Computed values

SCAN predicts that the (112̄0) facet of Ga₃Al₂P₂As₃ in R3m, no. 160 (6.0 Å film) (remark: doubtful: it includes the strain energy of another functional's geometry) has a surface energy of 0.89 J/m2.
DFT (PBEsol) gives the (112̄0) facet of CuPt-ordered Ga₂PAs (5.9 Å film) an ionization energy of 5.18 eV.
rVV10 predicts that the neutral Pb vacancy in β-lead(II) oxide in Pbcm, no. 57 (32-atom cell, Pb-rich) has a defect formation energy of 3.49 eV.
DFT (PBEsol) gives a Ga dopant on an Al site in Ni₁₂Al₂BiSb in Fmm2, no. 42 (1 in 4) a substitution energy of 0.45 eV.
DFT-LDA predicts that a two-dimensional structure of W₂MoS₅Se in Cm, no. 8 (1 layer) (remark: doubtful) has an ionization energy of 5.77 eV.
AM05 predicts that PtNiSi in I4̄m2, no. 119 (remark: doubtful: it includes the strain energy of another functional's geometry) has an energy of formation of -0.61 eV/atom.
HSE06@PBE gives a neutral Ga-on-Al antisite (site 1 of 2) in AlGaN2 in P3m1 (32-atom cell) a computed widest gap near the Fermi level of 4.064 eV and a computed gap between filled and empty levels of 4.064 eV.
DFT (PBEsol) predicts that HfTaN2 in P-6m2 has an energy of formation of -1.60 eV/atom.
DFT (PBEsol) gives Cs₃Rb₃Au₂Ge₈ in Pmm2, no. 25 a density of 5.012 g/cm³, a mean distance to the nearest neighbour of 2.914 Å, a lattice constant a of 6.966 Å, a lattice constant b of 12.71 Å, a lattice constant c of 6.099 Å and a mean distance from Rb to its 12 nearest neighbours of 3.816 Å.
r2SCAN meta-GGA predicts that a Sr dopant on a Th site (8-fold site) in Th₅Bi₃ in P6₃/mcm, no. 193 (1 in 20) has a lattice constant a of 9.555 Å, a lattice constant c of 6.550 Å, a mean distance from the doped site to its 8 nearest neighbours of 3.352 Å and a change in volume per atom of 0.014 %.
DFT (PBEsol) gives a neutral Ni antisite on the Mn site in Li₂MnNiO₄ in I4̄m2, no. 119 (32-atom cell) (remark: doubtful) a net spin moment of the cell of 11.93 μB.
DFT (PBEsol) gives a slab cut parallel to the (001) plane of nickel (about 9 Å thick) a lattice constant a of 2.449 Å, a mean distance to the nearest neighbour of 2.417 Å and a height between the outermost atoms of 6.851 Å.
PET-OMat-S (machine-learned potential) gives CdHgZnS₃ in P3m1, no. 156 an elastic constant C44 of 18.52 GPa and a Poisson's ratio (Hill average) of 0.333.
DFT (PBEsol) predicts that a neutral Co vacancy in inverse Heusler Mn2CoSi in F-43m (32-atom cell) (remark: doubtful: the average over energy may be far from the value at the Fermi level itself, and can even change the other way) has a spin polarisation near the Fermi level of 67.13 %.
DFT (PBE) gives the (100) facet of CoNiGe₂ in Pmn2₁, no. 31 (5.1 Å film) a density of states within about 0.4 eV of the Fermi level of 0.757 states/eV per atom.
DFT (PBEsol) gives the (001) facet of RuNiGe₂ in P2₁, no. 4 (14.2 Å film) a surface energy of 2.18 J/m2.
DFT-LDA gives a two-dimensional structure of CuSnO₂ in P4mm, no. 99 (3 layers) (remark: doubtful) a work function of 5.26 eV.
DFT (PBEsol) gives a slab cut parallel to the (0001) plane of titanium (about 9 Å thick, with Ta for the outermost Ti) a work function of 5.05 eV.
r2SCAN meta-GGA predicts that NaLiBi2O6 in R32 (remark: doubtful: the cell and its end members may not have kept one structure) has an energy of mixing from LiBiO3 and NaBiO3 in the R-3c structure of 23.52 meV/atom.
revTPSS gives a two-dimensional structure of Ge₃Sb₆Se₂STe₉ (remark: doubtful) an electron affinity of 4.71 eV.
DFT (PBE) gives a slab cut parallel to the (101) plane of CaFe₂P₂ (about 7 Å thick, with Sb for the outermost P) a net moment of 0.39 μB/atom.
DFT (PBEsol) gives TiNiSi2 in Pmn21 a volume of 12.7 Å³/atom.
r2SCAN+rVV10 predicts that a two-dimensional structure of CdGeI₄ in Pm, no. 6 (3 layers) has an electron affinity of 3.87 eV.
DFT (PBE) gives the (010) facet of TiNbO₄ in Cmmm, no. 65 (6.8 Å film) a work function of 4.18 eV.